DFT results

## InVSe2 (P-6m2), (11-20) surface, 8.2 Å film
r²SCAN results
surface energy γ: 0.80 J/m^2

## O₈Rb (P4/mmm, no. 123), neutral Oᵢ, 36-atom cell
SOGGA results
N(E) within ~0.4 eV of E_F: 0.605 states/eV per atom

## F₃FrSr (Pm3̄m, no. 221)
r2SCAN+D4 results
theoretical largest gap near E_F: 6.884 eV
theoretical E_LUMO − E_HOMO: 6.884 eV

## NbRu2Fe (P4/mmm), (110) surface, 4.4 Å film
GGA-PBEsol results
magnetization M: 0.83 Bohr magnetons per atom

## AgAl₃Co₂ (P4/mmm, no. 123)
HSE results
remark: doubtful: it includes the strain energy of another functional's geometry
formation energy: -0.29 eV per atom

## O₆PoPtSr (P312, no. 149), (112̄0)-oriented surface, 8.1 Å film
rMS-RPBEl results
IP: 5.62 eV

## CsK3Mg2Pb2 (Pm), Na substituting for Mg, 1 in 8
r²SCAN results
substitution energy E_sub: 0.43 eV

## Ca₅NbO₆ (C2/m, no. 12)
OFR2 results
N(E) within ~0.4 eV of E_F: 0.508 states/eV per atom

## NiSn₅Y₃ (P31m, no. 157), Bi_Sn (9-fold site), 1 in 15
sX-LDA results
N(E) within ~0.4 eV of E_F: 0.494 states/eV per atom

## InGa3AlN5 (Imm2), neutral Al vacancy, 50-atom cell, from the pure elements
r2SCAN+rVV10 results
E_form: 9.46 eV

## F₅KRb₄ (I4/mmm, no. 139), (100)-oriented surface, 3.9 Å film
SevenNet-l3i5+D3(BJ) (machine-learned potential) results
surface energy γ: 0.43 J/m^2

## MgO₂Zn (P3m1, no. 156), In_Zn, 1 in 9
PET-OMAD-S (machine-learned potential) results
substitution energy E_sub: 1.09 eV

## HfSi₂Ta₃ (Fmm2, no. 42), neutral V_Si, 36-atom cell, from the pure elements
r²SCAN results
E_form: 3.74 eV

## USi3 (Pm-3m), (111) surface, 11.5 Å film
r²SCAN results
work function: 3.76 eV

## TaFePt14 (P4/mmm), neutral C interstitial, 32-atom cell, from the pure elements
PET-OMat-S (machine-learned potential) results
E_form: 1.62 eV

## Mo₂Se₃Te₃W, neutral Se_Te (next to 2 Mo and 1 W) in a sheet, 27-atom cell
sX-LDA results
theoretical largest gap near E_F: 1.566 eV
theoretical E_LUMO − E_HOMO: 1.566 eV

## Ba2Ag2SeTeF2 (P4mm), Bi substituting for Se, 1 in 4
r2SCAN+D4 results
theoretical largest gap near E_F: 1.418 eV
theoretical E_LUMO − E_HOMO: 0.000 eV

## Y3Zn2Ga4 (C2/m), In substituting for Ga (next to 2 Ga and 1 Zn), 1 in 12
GGA-PBEsol results
substitution energy E_sub: 0.55 eV

## Al₆Hf₃Sc₂Zr (Imm2, no. 44)
HSE results
remark: doubtful: it includes the strain energy of another functional's geometry
mixing energy relative to ScZr₂Al₃ and ScHf₂Al₃ in the Imma structure: 2.498 meV per atom

## LaMg₂Sn₂Zn₂, (112̄0)-oriented film, about 9 Å thick (on the ordered crystal's own axes)
r²SCAN results
work function: 3.88 eV

## Ni₇Pt₃ (Pmm2, no. 25), (110)-oriented surface, 8.4 Å film
N12 results
work function: 4.96 eV

## CrP₄ (C2/c, no. 15), (001)-oriented surface, 7.9 Å film
r²SCAN results
remark: doubtful
work function: 4.98 eV

## Rh₂TaV₅ (P4̄m2, no. 115), neutral Rh_V (site 1 of 2), 32-atom cell
r²SCAN results
average outward movement of the atoms coordinating the defect site: 0.012 Å
maximum displacement of a host atom from its unrelaxed position: 0.053 Å

## Ir3Ni (P4/mmm), neutral Ni vacancy, 32-atom cell
r²SCAN results
N(E) within ~0.4 eV of E_F: 1.029 states/eV per atom